* La2FeAlO6 in #123, at 12 GPa: DFT-PBE (remark: doubtful) net magnetic moment μ 0.23 μ_B/atom
* Ba2Cu2VO5 in #65: DFT (r2SCAN) net magnetic moment μ 0.28 μ_B/atom
* Lu2MnGa8 in #123: DFT-PBE net magnetic moment μ 0.00 μ_B/atom
* MnS2 in Pnma: LAK net magnetic moment μ 0.00 μ_B/atom
* FeB-type manganese monoboride, +3% biaxial strain in the (001) plane: DFT-PBEsol net magnetic moment μ 0.91 μ_B/atom [experimental value: unstrained MnB (FeB type, Pnma): saturation moment per atom = 0.915 μB]
* AgCuO4 in Imma, -2% uniaxial strain along [010]: DFT-PBE net magnetic moment μ 0.00 μ_B/atom
* Mn2Ni4InSb in #166, +1% biaxial strain in the (0001) plane: DFT-PBE net magnetic moment μ 1.05 μ_B/atom
* LuYFe4 in #216: DFT-PBEsol net magnetic moment μ 0.95 μ_B/atom
* cobalt monoaluminide in #166, spins alternating (10-11) planes: DFT-PBEsol net magnetic moment μ 0.00 μ_B/atom
* HfVO4 in P21, spins ferromagnetic: DFT-PBE net magnetic moment μ 0.17 μ_B/atom
* Ni3TeO6 in R3: DFT (r2SCAN) (remark: not the ground state) net magnetic moment μ 0.60 μ_B/atom
* Na3Li5CrO6 in P63cm: PBE+U net magnetic moment μ 0.13 μ_B/atom